First-principles data

tetragonal BeZn4S5 (I-4m2), biaxial ε_∥ = +2.4%, (001) plane; HISS; theoretical direct gap E_g,dir: 4.260 eV; strain energy: 7.139 meV atom⁻¹; average of the two in-plane principal stresses (tension taken as positive): 2.527 GPa
Zn3CdAt8 (P-3m1); r²SCAN+D3(BJ); enthalpy of formation: -0.66 eV per atom
orthorhombic Ga4PNSb2 (Amm2); r2SCAN; volumetric mass density: 5.443 g/cc; mean nearest-neighbor separation: 2.259 Å; lattice constant a: 3.954 Å; lattice constant b: 7.697 Å; cell parameter along the c axis: 11.38 Å; mean radius of the first coordination shell around the gallium site: 2.283 Å
tetragonal Mg2ZnN2 (I4/mmm); LDA; theoretical direct gap E_g,dir: 0.437 eV
monoclinic La2Pb2S3OCl2 (Pm); HSE06; cell volume per atom: 31.0 Å^3/atom
monoclinic BaMgSn2Te4 (P2/m); PET-OMAD-S (machine-learned potential); bulk modulus B_0: 37 GPa
cubic NbIr3 (Pm-3m); HISS; theoretical E_g: 0.00 eV
tetragonal LaFeGa5 (P4/mmm), lattice parameters set to ScFeGa5 values; HSE06; theoretical E_g: 0.00 eV
rhombohedral Ga2Al2P3Sb (R3m), shear strain of +4.5% between the [0001] and [1-100] directions; RS-DDH; theoretical E_g: 0.74 eV
orthorhombic InAlAsSb (Pmm2); HISS+SOC; theoretical E_g: 1.12 eV
cubic Hf3ZrN (Pm-3m); r2SCAN (remark: without LO-TO splitting); highest Γ-point phonon frequency: 470 cm^-1
trigonal Zr2SnPtTe8 (P3m1); r²SCAN+D3(BJ); cell volume per atom: 29.8 Å^3/atom
monoclinic Au5BiF8 (C2/m); r2SCAN; cell volume per atom: 16.3 Å^3/atom
Sn2GeSi (C2); HISS; cell volume per atom: 27.1 Å^3/atom
monoclinic Co2CuAl2 (Cm); HISS; theoretical E_g: 0.00 eV
tetragonal Pt2Cu5Ni (I4/mmm), biaxial ε_∥ = +1%, (100) plane; PBEsol; strain energy: 2.423 meV atom⁻¹; average of the two in-plane principal stresses (tension taken as positive): 3.187 GPa
SrZn2AlGe (I4mm); PBEsol+D3(BJ); enthalpy of formation: -0.36 eV per atom
tetragonal Rb2NbSeCl5 (I4mm), external pressure of 4 GPa; HSEsol; theoretical E_g: 2.24 eV
rocksalt InP; PET-OMAD-S (machine-learned potential); polycrystalline longitudinal sound velocity: 4.689 km/s; transverse wave speed c_T in a polycrystalline solid: 2.523 km/s; Debye temperature from elastic wave velocities: 307.1 K [experiment: InP (F-43m): longitudinal speed of sound 5.16 km/s, transverse speed of sound 3.1 km/s; InP (zincblende, F-43m): Debye temperature 321 K (0 K)]
rhombohedral Nb2Mn3Sn (R-3m); mBEEF; magnetic moment per atom: 0.96 Bohr magnetons per atom
orthorhombic KRbLi2I4 (Amm2); PBEsol+D3; cell volume per atom: 36.1 Å^3/atom
monoclinic BeSe2 (C2/m); PBEsol; average distance from the Be site to its 6 nearest neighbors: 2.416 Å
tetragonal TaVGe (P4/nmm); HSE06; DOS near E_F (about ±0.2 eV): 0.439 states/eV per atom
orthorhombic Sr2CdAsSb (Cmc2_1), biaxial ε_∥ = +1.5%, (010) plane; r2SCAN (remark: without LO-TO splitting); highest Γ-point phonon frequency: 161 cm^-1